Simulation summary

HSE06 hybrid DFT gives calcite-type FeBO3 (R-3c) a computed smallest direct gap of 3.548 eV and a largest spin moment on one atom of 4.248 μB. Experimentally, it has an ordered moment of 4.7 μB (for Fe, 77 K).